Calculated properties

a parallel MoSi2N4 bilayer sliding from AbBcBbA BcCaCcB to AbBcBbA CaAbAaC stacking (8 GPa pressure applied perpendicular to the layers, first letter is the lowest site, anion sites in capitals) was studied in rev-vdW-DF2 (remark: not checked against measurements), where its formation energy of a shear domain wall within the FK model equals 2.729 eV/nm, its Frenkel-Kontorova tensile soliton energy equals 4.571 eV/nm and its Frenkel–Kontorova width of a tensile-type domain wall equals 6.73 nm.